First-principles data

MoSi2 in I4/mmm, interstitial Ti / PBEsol on r²SCAN geometries (remark: not checked against measurements; may not be converged with the cell's size) / solution energy of Ti relative to bulk Ti 5.78 eV
scandium trialuminide in Pm-3m, Ag substituting for Al / optB86b-vdW on r²SCAN geometries (remark: not checked against measurements) / E_sol(Ag), μ_Ag = E_bulk(Ag), μ_Al = E_bulk(Al) 0.07 eV